First-principles data

orthorhombic O2 Sr1 Zn1 (space group Pnma), (100) face, d_slab = 5.8 Å
functional: HSE03
IP: 5.9 eV

trigonal Hf3 S5 Te1 (space group P31m)
functional: rVV10
E_form: -1.5 eV per atom

TiPdGe (space group P-62m)
functional: mBEEF
remark: doubtful: the average over energy may be far from the value at the Fermi level itself, and can even change the other way
density of electronic states g(E) within roughly 0.4 eV on either side of the Fermi level: 0.584 states/eV per atom

Sc5Pt4Zn (space group P4/mmm), Au substituting for Pt (next to 5 Pt, 8 Sc and 1 Zn), 1 in 16
functional: AM05
remark: doubtful: it includes the strain energy of another functional's geometry
energy of substitution: 0.8 eV

RhAgF6 (space group R-3), Pb substituting for Ag, 1 in 4
functional: DFT-PBEsol
density of electronic states g(E) within roughly 0.4 eV on either side of the Fermi level: 0.631 states/eV per atom
spin polarization near EF: -53.22 %
total magnetization of the cell: 6.996 Bohr magnetons
largest atomic spin magnetic moment: 0.807 Bohr magnetons

tetragonal Cr1 Pt6 Sb1 (space group P4/mmm), neutral Cr vacancy, calculated in a cell of 32 atoms
functional: DFT (r2SCAN)
average outward displacement of the defect's nearest neighbors: -0.044 Å
maximum host-atom displacement: 0.095 Å

RbAlO2 (space group I-42d), (110) surface, 15.8 Å film
functional: DFT (r2SCAN)
theoretical lowest direct band-gap energy E_dir: 3.625 eV

Ga1 In1 Se1 Te1, ultrathin sheet
functional: hybrid DFT (HSE06)
remark: doubtful
electron affinity χ: 4.1 eV

Cd2Zn3S4Se (space group Imm2), (010) surface, 7.9 Å film
functional: DFT-PBEsol
electron affinity χ: 4.0 eV

tetragonal B2 Ta3 (space group P4/mbm), substitutional Ca impurity at the Ta site (12-fold site), 1 out of 18
functional: GAM
remark: doubtful: it includes the strain energy of another functional's geometry
energy of substitution: 5.7 eV

tetragonal Fe1 S4 V4 (space group I4/m)
functional: MACE-MPA-0 (machine-learned potential)
E_form: -0.8 eV per atom

trigonal Ca1 H1 Sb1 Zn1 (space group P3m1), neutral Sb vacancy, calculated in a cell of 36 atoms
functional: hybrid DFT (HSE06)
theoretical widest DOS gap near the Fermi level EF: 0.895 eV
theoretical energy of the lowest unoccupied state relative to the highest occupied state: 0.000 eV

orthorhombic As2 Ga2 In1 Sb1 (space group Imm2)
functional: DFT (r2SCAN)
V/N: 27 Å³/atom

tetragonal Ni1 Rh4 (space group I4/m)
functional: PET-OMat-S (machine-learned potential)
elastic stiffness constant C44: 158.4 GPa
Poisson's ratio from the Hill-averaged bulk and shear moduli: 0.277
vL (polycrystal): 5.906 km/s
polycrystalline transverse sound velocity: 3.280 km/s
elastic-constant Debye temperature TD: 457.2 K

monoclinic Si4 Sn1 (space group Cm), neutral Si self-interstitial, calculated in a cell of 30 atoms
functional: vdW-DF3-opt1
theoretical energy of the lowest unoccupied state relative to the highest occupied state: 0.000 eV

orthorhombic Ba4 Mg3 (space group Cmmm)
functional: mBEEF
density of electronic states g(E) within roughly 0.4 eV on either side of the Fermi level: 1.349 states/eV per atom

trigonal Cl6 Cs1 Pb1 Tl1 (space group P312), (11-20) face, d_slab = 3.6 Å
functional: hybrid DFT (HSE06)
electron affinity χ: 3.8 eV

monoclinic Os1 Sb1 Te1 (space group P2₁/c), (100) face, d_slab = 12.1 Å
functional: hybrid DFT (HSE06)
remark: doubtful: it includes the strain energy of another functional's geometry
surface energy σ: 1.2 J/m2

monoclinic As1 N2 S2 Y6 (space group C2/m)
functional: hybrid DFT (HSE06)
density of electronic states g(E) within roughly 0.4 eV on either side of the Fermi level: 0.320 states/eV per atom

Au6AgSn5 (space group Pm), Zn substituting for Ag, 1 in 4
functional: SOGGA
density of electronic states g(E) within roughly 0.4 eV on either side of the Fermi level: 0.365 states/eV per atom

cubic Al1 Cu1 Pd1 Zn1 (space group F-43m), (110) face, d_slab = 6.3 Å
functional: DFT-PBEsol
remark: doubtful: the k-mesh, or the interpolation on it, may be too coarse
density of electronic states g(E) within roughly 0.2 eV on either side of the Fermi level: 0.356 states/eV per atom

Cr3Fe3GeAs2 (space group P-62m), (10-10) surface, 10.2 Å film
functional: PBEsol+DMFT
theoretical Eg: 0.0 eV

cubic O4 Si1 Ti1 (space group F-43m), substitutional Nb impurity at the Ti site, 1 out of 4
functional: hybrid DFT (HSE06)
theoretical widest DOS gap near the Fermi level EF: 5.255 eV
theoretical energy of the lowest unoccupied state relative to the highest occupied state: 0.000 eV
total magnetization of the cell: 1 Bohr magnetons
largest atomic spin magnetic moment: 0.662 Bohr magnetons

cubic Co1 Fe1 Ga1 V1 (space group F-43m), substitutional Ge impurity at the Ga site, 12.5% Ge doping
functional: r2SCAN+rVV10
remark: doubtful
density of electronic states g(E) within roughly 0.4 eV on either side of the Fermi level: 0.561 states/eV per atom
spin polarization near EF: 8.29 %
total magnetization of the cell: 8.768 Bohr magnetons
largest atomic spin magnetic moment: 1.476 Bohr magnetons

Y2VAsO8 (space group I-4m2)
functional: DFT-PBEsol
E_form: -2.8 eV per atom

InGaN2 (space group Pmc21), (100) surface, 8.3 Å film
functional: HSE12
electron affinity χ: 4.1 eV

trigonal Hf4 S2 Se8 Zr1 (space group P3m1), substitutional Ta impurity at the Hf site (site 4 of 4), 1 out of 12
functional: r2SCAN0
theoretical energy of the lowest unoccupied state relative to the highest occupied state: 0.000 eV

tetragonal Al1 Sn2 Y1 (space group P4/mmm)
functional: r2SCAN+D3(BJ)
density of electronic states g(E) within roughly 0.4 eV on either side of the Fermi level: 0.430 states/eV per atom

tetragonal Ag1 Pd2 V1 (space group P4/mmm), substitutional Cu impurity at the Pd site, 1 out of 16
functional: DFT (r2SCAN)
density of electronic states g(E) within roughly 0.4 eV on either side of the Fermi level: 0.806 states/eV per atom

BaH2TeO2F4 (space group Pmn21), Sb substituting for Te, 1 in 4
functional: DFT (r2SCAN)
total magnetization of the cell: 1 Bohr magnetons
largest atomic spin magnetic moment: 0.193 Bohr magnetons

hexagonal La1 Rh2 Zn3 (space group P6/mmm)
functional: DFT-PBEsol
lattice parameter a: 5.353 Å
length of lattice vector c: 4.113 Å

rhombohedral Ru1 Ti4 (space group R-3m)
functional: DFT-PBEsol
bulk modulus B: 151 GPa